Simulation summary

formula & space group & case & method & maximum atom-resolved spin moment [μB] & experiment \\
\hline
cubic perovskite CaMnO3 & - & at 5 GPa & GGA-PBEsol & 2.142 & CaMnO3 (perovskite, Pnma) at ambient pressure: ordered moment 2.6 μB (for Mn, neutron diffraction) \\
WReS2Se2 & P-6m2 & at 6 GPa & DFT-LDA & 0.000 & - \\
Co2Ru2O7 & Fd-3m & - & PBE+U & 2.680 & - \\
NbCoAs & Pnma & - & GGA-PBE & 0.000 & - \\